Simulation summary

Y4PdNi in C2/c by DFT-PBEsol -> volume per atom 24.5 A^3/atom
Fe8S4TeSe3 in I4mm by r²SCAN+D3(BJ) -> volume per atom 17.4 A^3/atom